Simulation summary

Calculations on an additional F atom in a-W2C (one structural model, energetically preferred site, distances to W: 2.22, 2.22, 2.31, 2.49 Å) with r2SCAN (remark: a most stable site has a host atom moved to another place, and a lower one may have been missed; a learned potential made the glass) yield a lowest of the three F vibrational frequencies with host atoms fixed of 241 cm-1, a F vibrational frequency (host atoms fixed, middle of three modes) of 315 cm-1 and a frequency of the highest of three localized F vibrations with the host held fixed of 352 cm-1. Calculations on an extra F atom in amorphous TaN (in one cell, at the most stable site, with nearby atoms Ta 2.23, Ta 2.31, Ta 2.33 Å away) with r2SCAN (remark: a most stable site has a host atom moved to another place, and a lower one may have been missed; a learned potential made the glass) yield a lowest of the three F vibrational frequencies with host atoms fixed of 176 cm-1, a F vibrational frequency (host atoms fixed, middle of three modes) of 237 cm-1 and a frequency of the highest of three localized F vibrations with the host held fixed of 350 cm-1.